Simulation summary

Task: estimate the r2SCAN result for Y5NS4 (I4/mmm).
Answer: interband contribution to ε$_{2}$ at 0.5 eV 27, interband contribution to ε$_{2}$ at 0.75 eV 14, interband contribution to ε$_{2}$ at 1 eV 5.5, interband contribution to ε$_{2}$ at 1.25 eV 8.1, interband contribution to ε$_{2}$ at 1.5 eV 9.1 and interband contribution to ε$_{2}$ at 2 eV 3.0

Task: estimate the r2SCAN result for MgIn$_{19}$ intermetallic (P4/mmm).
Answer: interband contribution to ε$_{2}$ at 3 eV 4.0 and interband contribution to ε$_{2}$ at 5 eV 0.86

Q: What does r2SCAN give for titanium tantalum gallium carbide (TiTaGaC) (P$\bar{6}$m2)?
A: The interband contribution to ε$_{2}$ at 3 eV is 16 and the interband contribution to ε$_{2}$ at 5 eV is 15.

Q: What does r2SCAN give for Y$_{4}$InC$_{2}$S (P$\bar{6}$m2)?
A: The interband contribution to ε$_{2}$ at 3 eV is 5.3 and the interband contribution to ε$_{2}$ at 5 eV is 6.7.

Q: What does r2SCAN give for Ca3Ag2Au9 (Immm)?
A: The interband contribution to ε$_{2}$ at 0.5 eV is 80, the interband contribution to ε$_{2}$ at 0.75 eV is 70, the interband contribution to ε$_{2}$ at 1 eV is 38, the interband contribution to ε$_{2}$ at 1.25 eV is 26, the interband contribution to ε$_{2}$ at 1.5 eV is 21 and the interband contribution to ε$_{2}$ at 2 eV is 9.9.

Task: estimate the r2SCAN result for Ca$_{3}$Ni$_{4}$Sn$_{2}$ intermetallic (C2/m).
Answer: interband contribution to ε$_{2}$ at 3 eV 7.6 and interband contribution to ε$_{2}$ at 5 eV 4.9

Q: What does r2SCAN give for Sc$_{2}$RuAg intermetallic (P4/mmm)?
A: The interband contribution to ε$_{2}$ at 0.5 eV is 53, the interband contribution to ε$_{2}$ at 0.75 eV is 26, the interband contribution to ε$_{2}$ at 1 eV is 22, the interband contribution to ε$_{2}$ at 1.25 eV is 20, the interband contribution to ε$_{2}$ at 1.5 eV is 18 and the interband contribution to ε$_{2}$ at 2 eV is 13.

Task: estimate the r2SCAN result for ScZn4 (I4/mmm).
Answer: interband contribution to ε$_{2}$ at 0.5 eV 76, interband contribution to ε$_{2}$ at 0.75 eV 31, interband contribution to ε$_{2}$ at 1 eV 25, interband contribution to ε$_{2}$ at 1.25 eV 14, interband contribution to ε$_{2}$ at 1.5 eV 10 and interband contribution to ε$_{2}$ at 2 eV 11